InGaZnO4 (amorphous, quench rate = 3 K/ps), O atom (bonded to 2 In, 1 Ga and 1 Zn; 3.35 Å from the defect) at an O vacancy (charge 0; the missing O was bonded to 1 In, 1 Ga and 1 Zn; nearest metals Ga at 1.5 Å, Zn at 1.8 Å, In at 1.8 Å, In at 3.4 Å and Zn at 3.4 Å)
functional: HSE06 on r²SCAN geometries
remark: such values missed their lab check; a learned potential made the glass
¹⁷O C_Q: 3.22 MHz